Computed values

DD-PBE0 on HSE06 geometries gives the H-O pair (Hᵢ–O(N)) in wurtzite aluminium nitride (charge +1, spin 1/2, about Cs symmetry, nucleus: Al with 3 N at 1.87 to 1.89 Å, 1 H at 1.96 Å and 1 O at 1.98 Å, 1.96 Å from the atom with the most spin, mean of 2 alike) (remark: this charge is never the stable one) a ²⁷Al quadrupolar coupling constant of 13.7 MHz and a N↑ − N↓ in the atom's Voronoi cell of 0.005 electrons.

r2SCAN on HSE06 geometries predicts that the H-vacancy pair (Hᵢ–V(Al)) in α-aluminium oxide (charge -1, spin 1/2, about C1 symmetry, nucleus: Al with 6 O at 1.85 to 1.97 Å, 3.99 Å from the atom with the most spin) has a ²⁷Al quadrupolar coupling constant of 2.49 MHz and a N↑ − N↓ in the atom's Voronoi cell of 0.006 electrons.